a-HfO2 with an OH site density of 6.7 sites/nm², reaction O-H* + SiH3Cl → O-SiH3* + HCl, simulation cell cross-section 1.19 nm² by HSE06-D3(BJ)//r2SCAN+rVV10 (remark: r2SCAN+rVV10 missed its lab check on barriers; a lower path may exist; one patch of a glass that a learned potential made; other bonds change too) => activation barrier (from the adsorbed state) 1.03 eV, transition-state energy (relative to the separated reactants) 0.21 eV
bare Cu(111), reaction C4H7O2* + H2O → nPrCOOH + OH* at a full inhibitor layer of butanoic acid (bound by nPrCOOH → C4H7O2* + ½ H2; 6.1 per nm²), 1.48 nm² cell by RPBE//r2SCAN+rVV10 (remark: r2SCAN+rVV10 missed its lab check on layers' densities and losses; a higher saddle may lie on the way; a lower path may exist; includes a rearrangement of the surface) => activation barrier (from the adsorbed state) 0.71 eV
clean (100)-oriented TiN surface, reaction [CH3O3S]* + MoCl5 → Cl* + [CH3O3S]MoCl4* at a full inhibitor layer of methanesulfonic acid (bound by MeSO3H → CH3SO3* + ½ H2; 5.6 per nm²), less one molecule per cell,, simulation cell cross-section 1.78 nm² by rev-vdW-DF2//r2SCAN+rVV10 (remark: not checked against measurements; from a constrained structure, not a true saddle; the adsorbed precursor is ionized, so this holds only at about one per cell) => activation barrier (from the adsorbed state) 4.01 eV
disordered RuO2 adlayer on Ru(0001) with surface OH coverage of 3.8 per nm² (model of native RuOx on Ru), reaction C3H9OSi* + H* → C3H10OSi at a full inhibitor layer of (dimethylamino)trimethylsilane (bound by SiMe3(NMe2) + H* → SiC3H9* + C2H7N; 2.5 per nm²), simulation cell cross-section 1.57 nm² by optB88-vdW//r2SCAN+rVV10 (remark: r2SCAN+rVV10 missed its lab check on layers' densities and losses; its electronic state is in doubt; one patch of a glass that a learned potential made) => activation barrier 0.64 eV, reaction energy (to the adsorbed products) 0.23 eV, reaction energy (to the separated products) 1.88 eV, desorption energy of the gaseous product 1.65 eV
bare cubic TaN(100), distorted, reaction HfCp(OMe)3 → C8H13HfO3* + H* (by C-H scission, with the H going to the surface's N; HfCp(OMe)3 = (cyclopentadienyl)trimethoxohafnium), 1.54 nm² cell by RPBE//r2SCAN+rVV10 (remark: r2SCAN+rVV10 missed its lab check on barriers; its electronic state is in doubt; the ideal slab's distortion is peculiar to this cell) => activation barrier (from the adsorbed state) 1.71 eV
amorphous TiO2 surface with 4.1 OH per nm², after Mo(cht)(CO)3 adsorption via H transfer from O-H* to cht, giving O-Mo(CO)3(cht·H)*, reaction Mo(CO)3(cht·H)* + H2 → Mo(CO)2(cht·H)(H2)* + CO, simulation cell cross-section 1.46 nm² by optB88-vdW//r2SCAN+rVV10 (remark: not checked against measurements; a lower path may exist; one patch of a glass that a learned potential made; the ligand could probably leave far faster unaided) => activation barrier (from the adsorbed state) 0.92 eV, transition-state energy (relative to the separated reactants) 0.80 eV
F-terminated amorphous SiO2 (4.1 F nm⁻²), reaction F* + MoOCl4 → MoOFCl4* (bound by one of its O in the place of that F), simulation cell cross-section 1.45 nm² by ωB97M-V//r2SCAN+rVV10 (remark: r2SCAN+rVV10 missed its lab check on barriers; one patch of a glass that a learned potential made; the slab has a lower form) => activation barrier (from the adsorbed state) 1.74 eV, transition-state energy (relative to the separated reactants) 0.97 eV
β-Si3N4(0001) with 6.0 OH and 6.0 NH per nm², carrying the product of O-H* + Mo(PhEt)2 → O-Mo(PhEt)(PhEt·H)*, reaction Mo(PhEt)(PhEt·H)* + H2 → Mo(PhEt·H)(H2)* + PhEt (with the co-reactant's H-H bond parted), simulation cell cross-section 1.50 nm² by r2SCAN+rVV10 (remark: not checked against measurements; a lower path may exist; from a constrained structure, not a true saddle; the products lie above the transition state; the reference surface relaxed to a lower form; the slab has a lower form; the surface rearranged as it relaxed) => activation barrier (from the adsorbed state) 1.18 eV, transition-state energy (relative to the separated reactants) 1.11 eV
OH-terminated wz-CoO(0001), 5.7 bridge-bonded OH per nm², a model for cobalt's native oxide, reaction HfCp(NMe2)3 → Hf(C5H5)(NMe2)2* + NMe2* (HfCp(NMe2)3 = (cyclopentadienyl)tris(dimethylamido)hafnium), simulation cell cross-section 1.40 nm² by r2SCAN+rVV10 (remark: this method missed its lab check on barriers; a lower path may exist; includes a rearrangement of the surface) => activation barrier (from the adsorbed state) 0.57 eV
Si(100)-(2×1), with one H on each dimer atom, reaction SnCl4 → SnCl3* + Cl*, 1.18 nm² cell by HSE06-D3(BJ)//r2SCAN+rVV10 (remark: r2SCAN+rVV10 missed its lab check on barriers; an approximate top, which may be no true saddle) => activation barrier (from the adsorbed state) 1.30 eV, transition-state energy (relative to the separated reactants) 0.73 eV
amorphous Al2O3 with 7.2 OH per nm² on which Ru(chd)(CO)3 has adsorbed as Ru(chd)(CO)2* with release of CO, reaction Ru(chd)(CO)2* + H2 → Ru(chd)(CO)2(H2) (which leaves the surface), simulation cell cross-section 1.11 nm² by rev-vdW-DF2//r2SCAN+rVV10 (remark: not checked against measurements; one patch of a glass that a learned potential made; the saddle may be that of another motion; the slab has a lower form) => activation barrier (from the adsorbed state) 0.67 eV, transition-state energy (relative to the separated reactants) 0.58 eV
Ge(100)-(2×1) with two H per dimer, one on each dimer atom, reaction Ge-H* + B2H6 → Ge-B2H5* + H2, simulation cell cross-section 1.28 nm² by ωB97M-V//r2SCAN+rVV10 (remark: r2SCAN+rVV10 missed its lab check on barriers; a higher saddle may lie on the way; other bonds change too; the saddle may be that of another motion) => activation barrier (from the adsorbed state) 1.48 eV, transition-state energy (relative to the separated reactants) 1.21 eV